| formula | symmetry | system | functional | result |
|---|---|---|---|---|
| C4SiTa2Zr | P3m1 | Hf at the Zr position, 1 in 4 | r²SCAN | D(E) averaged from about 0.4 eV below to about 0.4 eV above EF 0.419 states/eV per atom |
| Ba2Bi2In3 | C2/m | (1 0 0) facet, 5.8 Å film | r²SCAN | D(E) averaged from about 0.2 eV below to about 0.2 eV above EF 0.314 states/eV per atom |